monoclinic pentavanadium octasulfide (space group C2/m) / DFT (PBEsol) / volume 16 Å³/atom